Q: What does HISS+SOC give for a film, in (10-10) orientation, of Bi5GePt3 (about 11 Å thick (on the ordered crystal's own axes))?
A: The calculated bandgap energy is 0.00 eV.

Q: What does r²SCAN give for a neutral native Cd interstitial in monoclinic AgCd3PS6 in Cc (44-atom cell)?
A: The maximum host-atom displacement is 3.430 Å.

Q: What does HSE06 give for Sr3EuMg4Bi8 in Amm2?
A: The volume per atom is 31.8 A^3/atom.

Q: What does r²SCAN give for a substitutional Ta impurity at the Ti site in trigonal Ni3Si4Ti2 in P-3m1 (1 in 8)?
A: The electronic density of states near the Fermi level (within about 0.4 eV) is 0.374 states/eV per atom.

Task: estimate the SOGGA result for tetragonal lithium tellurate in P4_122.
Answer: average high-frequency dielectric constant 3.430, mean long-wavelength refractive index 1.852 and n_e − n_o 0.037

Q: What does PBEsol give for tetragonal AgAl6 (101) in I4/mmm (8.6 Å film)?
A: The E_surf is 1.12 J/m^2.

Task: estimate the LDA result for the (110) surface of V4MoIr5 in P4/mmm (5.8 Å film) (remark: doubtful: it includes the strain energy of another functional's geometry).
Answer: E_surf 3.87 J/m^2

Task: estimate the LDA result for a neutral H interstitial defect in rhombohedral Ag2BiBr6Na in R3 (30-atom cell, from the pure elements) (remark: doubtful: it includes the strain energy of another functional's geometry).
Answer: formation energy E_f 1.30 eV

Q: What does r²SCAN give for monoclinic LuO4W in C2/c?
A: The lattice parameter a is 6.716 Å, the b-axis lattice constant is 10.84 Å, the unit-cell parameter c is 5.022 Å, the mass per unit volume is 9.943 g cm⁻³, the average nearest-neighbour interatomic distance is 1.965 Å and the ∠(a, c) of the conventional cell is 129.4 °.

Task: estimate the SevenNet-0+D3(BJ) (machine-learned potential) result for BeZn3Te4 in I-42m.
Answer: ΔH_f -0.37 eV atom⁻¹

Task: estimate the HSEsol result for triclinic Al2Cu2Te6Zn in P1.
Answer: calculated bandgap energy 0.00 eV

Task: estimate the MACE-MPA-0 (machine-learned potential) result for the (100) surface of Pb4CdTe5 in C2/m (15.4 Å film).
Answer: E_surf 0.26 J/m^2

Task: estimate the PBEsol result for rhombohedral Co15CrTa8 in R-3m (remark: doubtful).
Answer: maximum atom-resolved spin moment 0.124 Bohr magnetons

Q: What does PET-MAD-S 1.6 (machine-learned potential) give for tetragonal Br5STaTl2 in I4mm?
A: The volume per atom is 31.0 A^3/atom.

Q: What does GW (G0W0@r2SCAN) give for a substitutional P impurity at the O site in orthorhombic ClKO2 in Cmcm (6.25% P) (remark: doubtful)?
A: The calculated max. energy gap near E_F is 3.069 eV.

Task: estimate the HSE06 result for tetragonal C2CaRu2 (100) in I4/mmm (7.5 Å film).
Answer: electronic density of states near the Fermi level (within about 0.2 eV) 0.177 states/eV per atom